{"compound": "interstitial oxygen near the interfaces of SiO2 with the two polar faces of 4H-SiC (model 3)", "system": "1.0 Å into the amorphous SiO2 from interface 1, the Si face, (0001), of 4H-SiC against SiO2, bonded to 2 Si at charge 0, bonded to 2 Si at charge -2", "method": "hybrid DFT (HSE06)", "remark": "one site in one model; shallow levels aren't counted; the defect moves or rebonds away from this site", "energetically favored charge state across the whole 4H-SiC bandgap [e]": 0.00}